Calculated properties

HSE06 band edges on the r2SCAN+rVV10 line-up predicts that a shorted capacitor of polar (Pca21) Hf0.5Zr0.5O2 (001) on Ti-ended TiN(111) and under Pd(111) (8 cation planes thick, ordered alloy, rock-salt TiN and fcc Pd strained to fit the film, abrupt single-domain model, polarization counted from cubic fluorite, polarized toward the top interface) (remark: this method missed its lab check; the top electrode is strained by up to 5.4%) has an electron barrier (interface that the polarization points away from) of 1.65 eV, an electron barrier (interface that the polarization points toward) of 3.84 eV, a hole barrier (interface that the polarization points away from) of 4.20 eV and a hole barrier (interface that the polarization points toward) of 2.01 eV.
LAK on r2SCAN geometries predicts that an In atom (bonded to 4 O and 1 H; to 5 O without the defect; 2.26 Å from the defect) at an O vacancy holding one H (charge +1; as H on metal; the missing O was bonded to 2 In and 1 Ga; nearest metals Ga at 1.7 Å, In at 2.2 Å, In at 2.3 Å, Ga at 3.0 Å and Zn at 3.1 Å) in a-InGaZnO4 (low density, 4.75 g/cc) (remark: such values missed their lab check, which had only other elements; a learned potential made the glass) has a quadrupole coupling C_Q of ¹¹⁵In of 295 MHz.
DFT-HSE06 predicts that calcium on the aluminum site neighboring silicon on the aluminum site (CaAl–SiAl) in α-alumina (R-3c) (charge +2, spin 1, about C1 symmetry, nucleus: Al with 6 O at 1.80 to 2.20 Å, 2.2 Å from the atom with the most spin) (remark: the isotropic part lacks core polarization) has an isotropic ²⁷Al hyperfine coupling a of -11.5 MHz and an axial ²⁷Al hyperfine coupling b (A∥ = a + 2b) of 0.25 MHz.
HISS predicts that hydrogen interstitial (H_i) in a-In-Ga-Sn-O with In:Ga:Sn = 4:1:1 (sample-averaged, Fermi level at the conduction band minimum (n-type limit), ½H2 reference) (remark: a learned potential made the glass; not checked against measurements) has a formation energy at the most stable site (charge +1) of -1.30 eV and a formation energy at the most stable site (charge -1, counting only the hydride at -1) of 0.64 eV.
HISS predicts that a single oxygen vacancy near the interface between (100)-oriented orthorhombic Hf0.5Zr0.5O2 and the amorphous Al2O3 beneath it (layer: amorphous Al2O3, distance from interface 1: 0.7 Å, bonded atoms: 2 Al + 1 Hf) (remark: one site in one model; shallow levels aren't counted; a lower structure may be missing) has a stable charge with the Fermi level at the VBM of orthorhombic Hf0.5Zr0.5O2 of 2 e and a stable charge with the Fermi level at the CBM of orthorhombic Hf0.5Zr0.5O2 of 0.00 e.
DFT-r2SCAN gives carbon on the oxygen site neighboring lanthanum on the zirconium site (CO–LaZr) in monoclinic zirconia (charge +3, at a 3-fold site of O, C1 symmetry, local vibrational mode: the highest of 3) (remark: its lab check passed, but had no case like this; the structure may be metastable in r2SCAN) an isotope shift of the harmonic wavenumber (¹³C in place of ¹²C at the defect's C) of -29.4 cm-1.
PBEsol on r2SCAN+rVV10 geometries predicts that an MFM capacitor at V = 0 (film: Pca21 ZrO2 (001), both electrodes: TiC (111) with Ti termination) (8 cation layers thick, TiC (NaCl structure) strained to the film's in-plane lattice, single-domain state, abrupt interfaces, polarization zero at cubic fluorite) (remark: not checked against measurements; the film became distorted at an interface) has an out-of-plane electric field in the film (negative if it opposes the polarization) of -0.6 MV/cm.
DD-PBE0 on HSE06 geometries predicts that indium at a substitutional site neighboring nickel at an interstitial site (In_Si–Ni_i) in silicon (charge 0, spin 1/2, about Cs symmetry, nucleus: Si with 1 Ni at 2.27 Å and 4 Si at 2.34 to 2.45 Å, 2.27 Å from the atom with the most spin) has a net spin on the atom (in its Voronoi cell) of 0.059 electrons.
HSE06-D3(BJ)//r2SCAN+rVV10 predicts that the ligand transfer F* + BF2Cl → Cl* + BF3, which hands Cl to a top Si atom (originally bonded to 3 O and 1 F) on (101) surface of α-cristobalite SiO2 with 4.9 F/nm² (in-plane supercell area: 1.63 nm2) (remark: not checked against measurements) has an adsorption energy before reaction (negative if bound) of -0.27 eV, a reaction energy (from the separated reactants to the separated products) of -0.19 eV, a reaction energy (from the separated reactants to the adsorbed products, before desorption) of -0.40 eV and a desorption energy of the gaseous product of 0.22 eV.
LAK on r2SCAN geometries gives a Zn atom (neighbours O at 1.95, 1.95, 1.98 and 2.17 Å; nearest metal Zn at 2.86 Å; 2.96 Å from the defect) at interstitial H (charge +1; as a hydroxyl; nearest metals Zn at 2.4 Å, Zn at 2.5 Å, Zn at 2.5 Å, Zn at 2.6 Å and In at 2.7 Å) in amorphous ternary oxide containing indium and zinc in a mole ratio of 1 to 5 (remark: such values missed their lab check; a learned potential made the glass) a quadrupole coupling C_Q of ⁶⁷Zn of 16.0 MHz and a field-gradient asymmetry η of 0.55.
binary-encounter-Bethe (BEB) theory on G0W0 levels//ωB97X-D3(BJ) gives gaseous MoOCl(OiPr) (name: chloro(isopropoxo)oxomolybdenum) (remark: not checked against measurements) an electron-impact ionization rate coefficient (Maxwellian electrons, kT = 2 eV) of 4.3e-16 m³/s, an electron-impact ionization rate coefficient (Maxwellian electrons, kT = 3 eV) of 3.6e-15 m³/s, an electron-impact ionization rate coefficient (Maxwellian electrons, kT = 5 eV) of 2.5e-14 m³/s and an electron-impact ionization rate coefficient (Maxwellian electrons, kT = 10 eV) of 1.3e-13 m³/s.
r2SCAN + harmonic transition-state theory predicts that diffusion of interstitial argon in pentatitanium trisilicide (P63/mcm) (along the slowest direction, in the (001) plane) (remark: not checked against measurements; one saddle of the network is mostly a move of host atoms, with an assumed prefactor) has a log10 of the diffusivity in m²/s (100 °C) of -86.6, a log10 of the diffusivity in m²/s (400 °C) of -50.4, a log10 of the diffusivity in m²/s (800 °C) of -33.6, an activation energy of diffusion (Arrhenius slope at 400 °C) of 6.01 eV and a log10 of the diffusion prefactor D0 in m²/s (400 °C) of -5.4.
optB88-vdW//rev-vdW-DF2 predicts that the reaction (MeCp)* → cyclo[C(CH2)CHCHCHCH]* + H* on Rh(100) (remark: not checked against measurements) has a reaction energy (each species adsorbed separately) of -0.29 eV.
DFT-r2SCAN gives an O vacancy near the interface of SiO2 on the ±c polar faces of 4H-SiC (3.1 Å into the amorphous SiO2 from interface 1, the Si face, (0001), of 4H-SiC against SiO2, total charge 0, reaction: Si-Si + NH3 → Si-NH2 + H-Si) (remark: one path at one site in one model; the bonds that change differ from those named; an end point may not be fully relaxed; the reactants have a lower arrangement; not checked against measurements) a forward barrier of 1.11 eV.
DFT-r2SCAN predicts that a Zn atom (bonded to 4 O and 1 H; to 4 O without the defect; 2.16 Å from the defect) at an O vacancy holding two H (charge 0; as two H on metals; the missing O was bonded to 3 In; nearest metals In at 2.0 Å, In at 2.1 Å, In at 2.2 Å, In at 3.3 Å and Zn at 3.3 Å) in amorphous ternary oxide containing indium and zinc in a mole ratio of 5 to 1 (remark: not checked against measurements; a learned potential made the glass; with the core hole its sign may differ) has an initial-state Zn 1s binding-energy shift (relative to its element's mean in the defect-free film) of 0.25 eV and an initial-state Zn 1s binding-energy shift (relative to the same atom without the defect) of 0.00 eV.
LC-ωPBE-D3(BJ)/SMD//B3LYP-D4 gives the aqueous cleavage of the Si-Ge bond of SiH-Ge at a corner of a ten-atom cage cut from silicon and capped with H, as on a (111) face, with Si elsewhere (a cluster model of SiGe) by water (3 further explicit waters, in pure water, associative path) (remark: this method missed its lab check; the change with temperature is unreliable; rough, as its top isn't a saddle; ωB97M-V's barriers for Ge and SiGe are far above those from measured etch rates) a log10 of the Eyring rate per bond in s⁻¹ (80 °C, in pure water) of -9.1 and a log10 of the Eyring rate per bond in s⁻¹ (160 °C, in pure water) of -6.4.